thermal ALD cycle [RhCl(PF₃)₂]2/purge/HCOOH/purge for Rh growth on Rh(100), doses: 10 Pa for 2 s then 100 Pa for 10 s, with 5 s purges
functional: a mean-field microkinetic model on r2SCAN+rVV10//rev-vdW-DF2 (worse than guessing on published processes)
remark: this model missed its lab check; self-limited growth
net Rh deposition per ALD cycle at 200 °C: 6.4 atoms/nm²
net Rh deposition per ALD cycle at 300 °C: 8.2 atoms/nm²